Relaxed structures from a DFT study of interstitial N at the 90° Shockley partial in C (Fd-3m)

They can include metastable forms and reference structures, such as a clean host or a free molecule. Learned potentials proposed many of the starting structures, and made any amorphous part.

The defect in the dipole's cell (C576N, net moment 1 μB), relaxed in r2SCAN:
577
Lattice="12.3639 -12.4029 0.0097 13.8274 12.4029 -0.0127 0 0 10.0687" pbc="T T T"
C 12.945 -10.567 0.014
C 14.35 -10.036 0.016
C 9.946 -8.507 0.007
C 14.287 -8.491 0.012
C 11.384 -7.981 0.01
C 15.706 -7.96 0.008
C 6.92 -6.469 0.013
C 11.351 -6.432 0.009
C 15.69 -6.435 0.007
C 8.4 -5.926 0.004
C 12.804 -5.92 0.008
C 12.818 -4.377 0.007
C 17.14 -4.413 0.005
C 5.4 -3.852 0.004
C 14.279 -3.874 0.005
C 18.585 -3.929 0.016
C 9.896 -3.841 0.005
C 18.611 -2.406 0.024
C 22.82 -2.409 0.002
C 9.955 -2.287 0.007
C 14.342 -2.332 0.002
C 2.362 -1.815 0.016
C 11.47 -1.789 0.006
C 2.201 -0.248 0.033
C 11.62 -0.243 0.016
C 0.717 0.265 0.016
C 4.983 0.316 0.046
C 13.101 0.26 0.001
C 13.239 1.807 0.003
C 4.838 1.893 0.007
C 8.994 1.932 0.018
C 19.138 2.215 0.007
C 14.722 2.312 -0.003
C 10.425 2.38 0.006
C 19.246 3.801 0.022
C 10.481 3.906 0.004
C 14.803 3.859 0
C 20.769 4.341 0.009
C 11.927 4.4 0.002
C 16.288 4.363 0.001
C 11.95 5.932 0.002
C 16.312 5.92 0.001
C 7.637 5.951 -0.003
C 9.077 6.443 0.01
C 13.396 6.444 0
C 17.785 6.44 0.003
C 9.071 7.954 0.023
C 13.38 7.985 -0.001
C 17.766 8.006 -0.002
C 10.497 8.472 -0.002
C 14.819 8.506 -0.002
C 14.757 10.053 -0.002
C 11.854 10.549 -0.008
C 20.055 -1.937 0.111
C 8.771 0.449 0.174
C 20.34 -0.462 0.399
C 7.272 0.459 0.843
C 21.893 -0.417 1.107
C 6.946 1.946 1.139
C 7.661 -3.817 1.234
C 7.672 -2.234 1.204
C 9.259 -1.74 1.249
C 17.997 -0.389 1.228
C 15.268 0.236 1.239
C 8.325 2.478 1.248
C 5.484 4.46 1.231
C 10.802 -10.581 1.273
C 12.209 -10.048 1.273
C 12.127 -8.498 1.271
C 16.43 -8.469 1.262
C 9.194 -7.987 1.272
C 13.556 -7.978 1.27
C 9.153 -6.433 1.266
C 13.53 -6.438 1.268
C 17.841 -6.438 1.254
C 19.283 -5.953 1.265
C 6.178 -5.947 1.27
C 10.617 -5.912 1.269
C 14.97 -5.926 1.266
C 19.286 -4.454 1.275
C 6.169 -4.353 1.26
C 10.622 -4.359 1.267
C 14.984 -4.396 1.264
C 20.716 -3.96 1.312
C 12.102 -3.856 1.267
C 16.429 -3.904 1.263
C 20.709 -2.462 1.348
C 16.475 -2.378 1.259
C 3.13 -2.323 1.275
C 12.165 -2.312 1.267
C 17.906 -1.914 1.265
C 22.111 -1.928 1.261
C 4.59 -1.763 1.283
C 13.65 -1.809 1.262
C 13.781 -0.264 1.254
C 4.439 -0.2 1.344
C 9.511 -0.189 1.312
C 24.76 0.248 1.251
C 2.898 0.292 1.305
C 10.966 0.284 1.283
C 19.541 1.584 1.317
C 11.094 1.834 1.268
C 15.417 1.782 1.253
C 2.723 1.855 1.27
C 12.554 2.331 1.264
C 16.927 2.271 1.253
C 21.847 2.34 1.274
C 4.107 2.404 1.26
C 17.01 3.832 1.258
C 12.628 3.875 1.262
C 21.568 3.865 1.259
C 8.345 3.964 1.258
C 18.513 4.334 1.271
C 9.782 4.431 1.262
C 14.093 4.381 1.26
C 9.796 5.942 1.267
C 14.119 5.927 1.259
C 18.527 5.919 1.263
C 11.233 6.446 1.261
C 15.581 6.441 1.259
C 11.221 7.973 1.261
C 15.563 7.994 1.258
C 12.647 8.497 1.257
C 17.019 8.525 1.258
C 12.591 10.037 1.253
C 14.005 10.568 1.255
C 13.866 12.138 1.255
C 19.368 0.07 1.442
N 20.842 1.508 1.476
C 7.369 -0.158 2.316
C 6.208 2.471 2.436
C 12.949 -10.567 2.536
C 14.352 -10.034 2.537
C 9.951 -8.507 2.538
C 14.287 -8.492 2.53
C 11.387 -7.98 2.533
C 15.707 -7.967 2.526
C 6.919 -6.473 2.526
C 11.353 -6.432 2.528
C 15.688 -6.442 2.524
C 8.398 -5.924 2.521
C 12.805 -5.92 2.527
C 17.122 -5.939 2.518
C 12.818 -4.378 2.526
C 17.13 -4.431 2.523
C 8.395 -4.341 2.512
C 18.568 -3.965 2.527
C 14.279 -3.875 2.524
C 5.432 -3.823 2.523
C 9.891 -3.835 2.526
C 18.575 -2.484 2.535
C 22.824 -2.394 2.524
C 9.939 -2.277 2.531
C 14.339 -2.335 2.521
C 5.39 -2.223 2.515
C 2.354 -1.818 2.53
C 11.464 -1.785 2.532
C 15.795 -1.843 2.518
C 7.018 -1.7 2.451
C 15.907 -0.295 2.508
C 24.064 -0.291 2.491
C 2.196 -0.247 2.54
C 11.613 -0.242 2.546
C 17.347 0.164 2.483
C 22.561 0.216 2.453
C 0.723 0.265 2.525
C 13.105 0.261 2.531
C 13.241 1.807 2.523
C 22.525 1.804 2.542
C 4.813 1.943 2.526
C 8.963 1.881 2.516
C 14.725 2.311 2.519
C 10.41 2.357 2.524
C 19.239 3.793 2.537
C 10.473 3.896 2.521
C 14.805 3.859 2.518
C 6.204 3.968 2.473
C 20.771 4.332 2.52
C 11.923 4.393 2.52
C 16.291 4.363 2.519
C 7.632 4.458 2.509
C 11.948 5.928 2.519
C 16.315 5.924 2.517
C 7.637 5.958 2.519
C 9.079 6.444 2.53
C 13.395 6.441 2.518
C 17.792 6.445 2.519
C 9.075 7.95 2.543
C 13.379 7.983 2.516
C 17.776 8.023 2.515
C 10.497 8.477 2.523
C 14.818 8.504 2.516
C 14.754 10.051 2.514
C 11.856 10.55 2.509
C 10.081 -10.062 2.561
C 19.956 -1.943 2.641
C 8.819 0.319 2.553
C 17.576 1.73 2.557
C 19.103 2.211 2.598
C 5.032 0.445 2.699
C 19.601 -0.464 2.93
C 6.521 0.454 3.377
C 18.114 -0.46 3.615
C 21.952 -0.299 3.726
C 6.85 1.934 3.671
C 10.8 -10.582 3.804
C 12.209 -10.05 3.804
C 12.126 -8.5 3.794
C 16.428 -8.463 3.789
C 9.176 -8.003 3.789
C 13.556 -7.979 3.791
C 9.143 -6.441 3.783
C 13.53 -6.439 3.787
C 17.844 -6.437 3.774
C 6.178 -5.947 3.784
C 10.612 -5.918 3.785
C 14.97 -5.927 3.784
C 19.284 -5.946 3.787
C 6.168 -4.356 3.779
C 10.621 -4.363 3.784
C 14.985 -4.398 3.783
C 19.288 -4.443 3.795
C 12.102 -3.859 3.784
C 16.429 -3.906 3.781
C 20.722 -3.95 3.816
C 7.656 -3.817 3.77
C 16.475 -2.384 3.78
C 20.709 -2.442 3.846
C 3.121 -2.332 3.782
C 12.168 -2.314 3.785
C 7.664 -2.231 3.752
C 17.906 -1.939 3.769
C 22.088 -1.88 3.771
C 4.558 -1.765 3.78
C 13.653 -1.809 3.782
C 9.22 -1.74 3.809
C 13.784 -0.263 3.785
C 4.29 -0.193 3.842
C 15.262 0.238 3.774
C 24.758 0.249 3.763
C 2.847 0.286 3.809
C 10.916 0.29 3.818
C 20.12 1.715 3.83
C 11.084 1.834 3.788
C 15.41 1.786 3.787
C 2.719 1.859 3.789
C 12.553 2.329 3.782
C 16.911 2.281 3.79
C 21.62 2.305 3.777
C 4.107 2.42 3.788
C 8.29 2.397 3.759
C 17.008 3.838 3.781
C 21.538 3.848 3.78
C 8.328 3.927 3.767
C 12.627 3.874 3.779
C 18.516 4.341 3.788
C 9.772 4.413 3.778
C 14.093 4.38 3.778
C 5.487 4.457 3.752
C 9.791 5.933 3.783
C 14.119 5.926 3.776
C 18.527 5.92 3.779
C 11.231 6.439 3.777
C 15.58 6.439 3.776
C 11.221 7.966 3.776
C 15.562 7.991 3.774
C 12.647 8.495 3.774
C 17.015 8.52 3.773
C 12.593 10.038 3.77
C 14.008 10.568 3.772
C 13.871 12.138 3.767
C 9.364 -0.193 3.858
C 20.485 0.187 3.953
C 6.429 -0.178 4.831
C 14.288 -8.49 5.05
C 11.373 -7.989 5.05
C 15.707 -7.959 5.045
C 6.92 -6.467 5.045
C 11.344 -6.437 5.046
C 15.691 -6.433 5.043
C 8.395 -5.928 5.038
C 12.802 -5.923 5.045
C 17.13 -5.927 5.036
C 8.399 -4.35 5.028
C 12.817 -4.378 5.043
C 17.144 -4.409 5.041
C 5.4 -3.852 5.038
C 14.281 -3.873 5.041
C 9.895 -3.842 5.04
C 22.82 -2.41 5.031
C 5.342 -2.295 5.028
C 9.955 -2.288 5.043
C 14.345 -2.33 5.04
C 11.47 -1.789 5.042
C 15.815 -1.836 5.032
C 6.795 -1.726 4.963
C 15.976 -0.293 5.003
C 24.09 -0.282 5.015
C 17.53 0.188 4.961
C 22.637 0.199 4.977
C 13.101 0.26 5.039
C 17.676 1.734 5.009
C 13.238 1.807 5.042
C 22.378 1.767 5.04
C 4.839 1.893 5.042
C 14.722 2.313 5.039
C 23.827 2.334 5.044
C 10.424 2.38 5.04
C 6.21 2.452 4.968
C 19.265 3.809 5.044
C 10.481 3.906 5.039
C 14.805 3.86 5.038
C 6.2 3.958 5.001
C 20.759 4.347 5.037
C 7.631 4.448 5.023
C 11.926 4.4 5.037
C 16.292 4.364 5.038
C 11.95 5.932 5.037
C 16.313 5.92 5.036
C 7.637 5.951 5.032
C 9.077 6.443 5.044
C 13.396 6.444 5.035
C 17.786 6.438 5.037
C 13.38 7.985 5.034
C 17.766 8.006 5.032
C 10.497 8.471 5.03
C 14.819 8.506 5.034
C 14.757 10.053 5.034
C 11.853 10.549 5.024
C 12.946 -10.566 5.059
C 14.351 -10.035 5.057
C 9.922 -8.52 5.05
C 18.59 -3.923 5.052
C 18.623 -2.396 5.059
C 20.067 -1.927 5.143
C 2.362 -1.815 5.052
C 2.202 -0.248 5.07
C 11.619 -0.243 5.052
C 0.718 0.265 5.055
C 4.983 0.316 5.081
C 8.994 1.932 5.052
C 19.255 2.228 5.06
C 9.072 7.954 5.056
C 8.771 0.449 5.208
C 20.394 -0.448 5.429
C 7.272 0.459 5.877
C 21.891 -0.437 6.119
C 7.671 -2.234 6.238
C 6.946 1.946 6.174
C 10.759 -10.584 6.308
C 12.188 -10.049 6.31
C 12.117 -8.502 6.307
C 16.431 -8.468 6.296
C 9.153 -8.026 6.306
C 13.552 -7.979 6.305
C 9.131 -6.45 6.3
C 13.529 -6.438 6.302
C 17.843 -6.437 6.289
C 19.284 -5.952 6.299
C 6.179 -5.943 6.304
C 10.605 -5.925 6.303
C 14.973 -5.923 6.3
C 19.288 -4.453 6.309
C 6.169 -4.351 6.294
C 10.616 -4.365 6.302
C 14.99 -4.39 6.299
C 20.717 -3.961 6.346
C 12.1 -3.86 6.302
C 16.44 -3.893 6.297
C 7.66 -3.816 6.269
C 16.496 -2.356 6.294
C 3.13 -2.323 6.31
C 12.164 -2.313 6.302
C 17.947 -1.88 6.301
C 22.111 -1.934 6.292
C 4.59 -1.764 6.318
C 13.652 -1.808 6.297
C 9.258 -1.74 6.284
C 13.785 -0.264 6.29
C 18.086 -0.32 6.263
C 9.51 -0.189 6.346
C 15.28 0.239 6.273
C 24.741 0.249 6.285
C 2.899 0.292 6.34
C 10.964 0.284 6.317
C 11.092 1.835 6.303
C 15.432 1.783 6.287
C 2.725 1.856 6.305
C 21.541 2.223 6.305
C 12.552 2.332 6.299
C 16.965 2.273 6.288
C 4.109 2.404 6.295
C 8.325 2.478 6.283
C 17.024 3.832 6.293
C 21.495 3.817 6.296
C 12.628 3.875 6.296
C 8.345 3.964 6.292
C 18.525 4.334 6.306
C 9.781 4.431 6.296
C 14.094 4.382 6.295
C 5.485 4.461 6.265
C 9.796 5.943 6.301
C 14.12 5.928 6.294
C 18.531 5.919 6.297
C 11.232 6.447 6.296
C 15.582 6.442 6.293
C 11.22 7.974 6.295
C 15.563 7.994 6.293
C 12.645 8.498 6.292
C 17.019 8.525 6.293
C 12.587 10.038 6.287
C 14.002 10.569 6.29
C 13.857 12.139 6.291
C 20.712 -2.463 6.381
C 4.44 -0.2 6.379
C 19.896 1.697 6.366
C 19.542 0.16 6.495
C 7.369 -0.158 7.351
C 8.394 -4.341 7.546
C 5.39 -2.223 7.55
C 15.807 -1.835 7.548
C 7.018 -1.7 7.485
C 15.93 -0.287 7.534
C 24.037 -0.288 7.52
C 17.389 0.184 7.504
C 22.486 0.205 7.482
C 22.341 1.765 7.541
C 14.728 2.312 7.547
C 23.811 2.324 7.547
C 6.208 2.471 7.47
C 6.204 3.968 7.507
C 7.632 4.458 7.543
C 17.777 8.023 7.549
C 14.817 8.505 7.55
C 14.752 10.051 7.548
C 11.847 10.552 7.543
C 12.943 -10.566 7.564
C 14.35 -10.034 7.567
C 9.915 -8.525 7.562
C 14.286 -8.492 7.562
C 11.369 -7.992 7.562
C 15.707 -7.966 7.559
C 6.919 -6.468 7.563
C 11.343 -6.44 7.56
C 15.689 -6.44 7.557
C 8.393 -5.925 7.556
C 12.801 -5.924 7.56
C 17.124 -5.937 7.551
C 12.817 -4.38 7.558
C 17.134 -4.427 7.556
C 18.572 -3.96 7.56
C 14.281 -3.873 7.556
C 5.432 -3.823 7.558
C 9.889 -3.836 7.56
C 18.587 -2.476 7.569
C 22.819 -2.395 7.562
C 9.938 -2.277 7.564
C 14.344 -2.332 7.553
C 2.353 -1.818 7.563
C 11.463 -1.786 7.565
C 2.194 -0.247 7.573
C 11.613 -0.242 7.579
C 0.717 0.265 7.557
C 8.818 0.319 7.587
C 13.105 0.261 7.562
C 17.638 1.734 7.568
C 13.242 1.807 7.554
C 4.814 1.943 7.56
C 8.962 1.881 7.551
C 19.246 2.232 7.617
C 10.409 2.357 7.558
C 19.259 3.809 7.586
C 10.472 3.896 7.555
C 14.808 3.86 7.55
C 20.757 4.345 7.561
C 11.923 4.394 7.554
C 16.296 4.364 7.551
C 11.947 5.929 7.554
C 16.316 5.924 7.55
C 7.637 5.958 7.554
C 9.079 6.443 7.564
C 13.394 6.442 7.552
C 17.793 6.446 7.553
C 9.074 7.95 7.578
C 13.378 7.984 7.55
C 10.495 8.477 7.559
C 19.968 -1.94 7.679
C 5.033 0.445 7.733
C 19.64 -0.455 7.971
C 6.521 0.454 8.411
C 18.122 -0.453 8.644
C 6.851 1.934 8.705
C 10.781 -10.583 8.808
C 12.199 -10.051 8.815
C 12.122 -8.502 8.819
C 16.428 -8.463 8.822
C 9.171 -8.005 8.821
C 13.553 -7.98 8.82
C 9.141 -6.441 8.816
C 13.529 -6.439 8.818
C 17.844 -6.437 8.808
C 6.178 -5.946 8.821
C 10.61 -5.919 8.818
C 14.97 -5.927 8.816
C 19.284 -5.946 8.821
C 6.168 -4.355 8.814
C 10.62 -4.364 8.816
C 14.985 -4.397 8.815
C 19.288 -4.444 8.829
C 12.102 -3.859 8.816
C 16.43 -3.905 8.813
C 7.656 -3.817 8.804
C 16.477 -2.382 8.81
C 3.12 -2.332 8.816
C 12.168 -2.314 8.817
C 7.664 -2.231 8.786
C 17.911 -1.935 8.798
C 22.084 -1.882 8.818
C 4.558 -1.765 8.813
C 13.653 -1.809 8.812
C 9.22 -1.74 8.843
C 13.785 -0.263 8.812
C 21.938 -0.305 8.784
C 15.264 0.239 8.796
C 24.742 0.249 8.79
C 2.847 0.286 8.841
C 11.084 1.834 8.821
C 15.413 1.786 8.804
C 2.718 1.859 8.82
C 12.553 2.33 8.813
C 16.917 2.28 8.798
C 21.599 2.301 8.843
C 4.107 2.419 8.82
C 8.29 2.397 8.793
C 17.01 3.838 8.811
C 21.532 3.848 8.818
C 8.328 3.927 8.801
C 12.627 3.874 8.812
C 18.516 4.344 8.826
C 9.772 4.413 8.813
C 14.094 4.38 8.81
C 5.487 4.457 8.786
C 9.79 5.933 8.818
C 14.119 5.926 8.81
C 18.527 5.922 8.816
C 11.231 6.44 8.812
C 15.58 6.439 8.809
C 11.22 7.967 8.811
C 15.561 7.991 8.807
C 12.645 8.496 8.808
C 17.015 8.521 8.807
C 12.59 10.04 8.805
C 14.005 10.569 8.805
C 13.864 12.138 8.797
C 20.721 -3.952 8.852
C 20.707 -2.446 8.886
C 4.29 -0.193 8.875
C 9.364 -0.193 8.892
C 10.916 0.29 8.851
C 20.113 1.717 8.911
C 20.477 0.178 9.028
C 6.429 -0.178 9.865
C 6.795 -1.726 9.997
C 15.96 -0.298 10.028
C 17.49 0.172 9.988
C 22.646 0.209 10.023
C 17.622 1.73 10.02
C 22.492 1.794 10.046
C 6.209 2.452 10.002
C 6.199 3.958 10.035
C 10.058 -10.059 10.062
C 17.128 -5.929 10.069
C 8.4 -4.35 10.062
C 5.342 -2.295 10.063
C 15.806 -1.842 10.062
C 24.092 -0.284 10.055
C 7.631 4.448 10.057
